PBE gives trigonal Cd2HgSe2S (space group P3m1) a mixing enthalpy with respect to P3m1 Cd2HgS3 and P3m1 Cd2HgSe3 of -1.175 meV atom⁻¹.